* InGaPBi [P3m1]: PET-OMAD-S (machine-learned potential) (remark: without LO-TO splitting) top zone-centre optical mode 312 cm-1
* Hg3PtSn8 [Pm-3m], on the lattice of Zn3PtSn8: SevenNet-l3i5 (machine-learned potential) lowest optical-branch frequency at the BZ center (negative for an imaginary mode) 19.97 cm-1
* M-type LuTaO4 [C2/c]: HSE06 highest Γ-point phonon frequency of the simulation cell 834.1 cm-1
* Pb2SnSTe2 [P3m1]: LDA calculated smallest valence-to-conduction band gap at the same k-point 0.154 eV
* MgZn2Sn2Se5 [R3m]: r²SCAN lowest optical-branch frequency at the BZ center (negative for an imaginary mode) -48.45 cm-1
* Mo2SnP [Pmn2_1]: HSE06 density of electronic states g(E) within roughly 0.2 eV on either side of the Fermi level 0.538 states/eV per atom
* NbW2CN2 [Cm]: SevenNet-0 (machine-learned potential) lowest optical-branch frequency at the BZ center (negative for an imaginary mode) 97.92 cm-1
* V2CN [Amm2]: vdW-DF-cx ΔE_f -0.63 eV/atom